LDA+U predicts that O4 V1 W1 (P2_1/c, No. 14) (in the ferromagnetic phase) has an electronic DOS in a window of about ±0.4 eV centered on the Fermi energy of 0.393 states/eV per atom, a spin polarisation near the Fermi level of -4.21 % and a max. atomic spin moment ms of 1.929 μB.
MS2 gives Hf1 Mo2 Re1 S8 (P3m1, No. 156) an electronic DOS in a window of about ±0.4 eV centered on the Fermi energy of 0.253 states/eV per atom, a spin polarisation near the Fermi level of 15.58 % and a max. atomic spin moment ms of 0.388 μB.
r2SCAN+rVV10 gives Fe1 Ge1 Ta1 (P-62m, No. 189) (in the ferromagnetic phase) (remark: doubtful: it relaxed to a cell whose proportions differ from the given one's by over 8%) an electronic DOS in a window of about ±0.4 eV centered on the Fermi energy of 0.456 states/eV per atom, a spin polarisation near the Fermi level of 11.53 % and a max. atomic spin moment ms of 1.748 μB.
PBE gives TiTa5Al2C4 (P3m1) (-0.8% uniaxial strain along [11-20]) an electronic DOS in a window of about ±0.4 eV centered on the Fermi energy of 0.275 states/eV per atom.
PBE+D3(BJ) predicts that Ca1 Cu2 O8 Sb2 Sr2 (I4/mmm, No. 139) (remark: doubtful) has an electronic DOS in a window of about ±0.4 eV centered on the Fermi energy of 0.160 states/eV per atom.
GFN1-xTB (tight binding) gives Mo2 Re1 S8 W1 (Pmm2, No. 25) (+1% strain applied along the [100] axis) (remark: doubtful: it relaxed to a cell whose proportions differ from the given one's by over 8%) an electronic DOS in a window of about ±0.4 eV centered on the Fermi energy of 0.212 states/eV per atom, a ΔE vs. the undeformed cell of 0.591 meV atom⁻¹ and a uniaxial stress σ (positive in tension) of 1.132 GPa.
r2SCAN+rVV10 gives Fe1 Mn2 Te3 (R-3c, No. 167) (at a pressure of 8 GPa) an electronic DOS in a window of about ±0.4 eV centered on the Fermi energy of 0.804 states/eV per atom, a spin polarisation near the Fermi level of -32.06 % and a max. atomic spin moment ms of 2.896 μB.
GFN1-xTB (tight binding) predicts that C5 Ge1 Si5 Sn1 (P3m1, No. 156) ((0001) in-plane biaxial strain of -0.5%) has an electronic DOS in a window of about ±0.4 eV centered on the Fermi energy of 0.080 states/eV per atom, a ΔE vs. the undeformed cell of 0.822 meV atom⁻¹ and an average of the two in-plane principal stresses (tension taken as positive) of -1.850 GPa.
PBE gives HfTa4NbC6 (P3m1) (+2.4% uniaxial strain along [11-20], other dimensions held) an electronic DOS in a window of about ±0.4 eV centered on the Fermi energy of 0.306 states/eV per atom.
rSCAN predicts that Mo3 Nb1 S3 Se2 Te3 (Pm, No. 6) (+2.25% strain applied along the [100] axis) (remark: doubtful) has an electronic DOS in a window of about ±0.4 eV centered on the Fermi energy of 0.265 states/eV per atom.
TPSS gives Al8 Mo1 Ti3 (Amm2, No. 38) (+0.75% strain applied along the [100] axis) an electronic DOS in a window of about ±0.4 eV centered on the Fermi energy of 0.549 states/eV per atom.
PBE gives MgSn2O3 (P3m1) (on the lattice of MgZn2O3) an electronic DOS in a window of about ±0.4 eV centered on the Fermi energy of 0.270 states/eV per atom.
r2SCAN predicts that Cu1 Pd2 Sn1 (P3m1, No. 156) (at a pressure of 8 GPa) has an electronic DOS in a window of about ±0.4 eV centered on the Fermi energy of 0.450 states/eV per atom.
r2SCAN predicts that Cu1 In1 O1 (C2/c, No. 15) (at a pressure of 10 GPa) (remark: doubtful: the average over energy may be far from the value at the Fermi level itself, and can even change the other way) has an electronic DOS in a window of about ±0.4 eV centered on the Fermi energy of 0.169 states/eV per atom.
GFN1-xTB (tight binding) gives Mo3 Re1 S8 (Pmm2, No. 25) (+2% (010) biaxial strain, out-of-plane dimension fixed) (remark: doubtful: it relaxed to a cell whose proportions differ from the given one's by over 8%) an electronic DOS in a window of about ±0.4 eV centered on the Fermi energy of 0.232 states/eV per atom, a ΔE vs. the undeformed cell of 7.828 meV atom⁻¹ and an average of the two in-plane principal stresses (tension taken as positive) of 3.462 GPa.
PBEsol predicts that Co4GeSi3 (P21) (+3.6% uniaxial strain along [010]) has an electronic DOS in a window of about ±0.4 eV centered on the Fermi energy of 0.536 states/eV per atom, a ΔE vs. the undeformed cell of 9.317 meV atom⁻¹ and a uniaxial stress σ (positive in tension) of 7.390 GPa.
LDA gives Ge3C (Cm) an electronic DOS in a window of about ±0.4 eV centered on the Fermi energy of 0.162 states/eV per atom.
PBEsol predicts that Ag2 Al3 Co1 (P3m1, No. 156) (collinear AFM, moments changing sign from one (0001) plane to the next) has an electronic DOS in a window of about ±0.4 eV centered on the Fermi energy of 0.594 states/eV per atom, a max. atomic spin moment ms of 0.944 μB and a ΔE vs. the FM-initialized calculation of 19.92 meV per Co atom.
AM05 predicts that L12 ZnPt3 (Pm-3m) (on the lattice of NiPt3) has an electronic DOS in a window of about ±0.4 eV centered on the Fermi energy of 0.762 states/eV per atom.
PBE predicts that Zr6AlSiC4 (P-6m2) has an electronic DOS in a window of about ±0.4 eV centered on the Fermi energy of 0.297 states/eV per atom.
SCAN predicts that Hf2Ta3V2C7 (R3m) (+2.4% biaxial strain in the (0001) plane) has an electronic DOS in a window of about ±0.4 eV centered on the Fermi energy of 0.321 states/eV per atom.
PBEsol predicts that PbSiCSn (Cm) has an electronic DOS in a window of about ±0.4 eV centered on the Fermi energy of 0.334 states/eV per atom.
LDA (VWN) gives HfRe2 (P63/mmc) (+1.5% biaxial strain in the (0001) plane) an electronic DOS in a window of about ±0.4 eV centered on the Fermi energy of 0.893 states/eV per atom.
LDA gives Al2 C4 Nb3 Ti3 (P3m1, No. 156) an electronic DOS in a window of about ±0.4 eV centered on the Fermi energy of 0.326 states/eV per atom.